First-principles data

crystal; space group; case; method; remark; surface energy [J m-2]
rhombohedral Sc2SiSe; R-3m, No. 166; (11-20)-oriented surface, 3.8-Å-thick slab; vdW-DF2; doubtful: it includes the strain energy of another functional's geometry; 0.98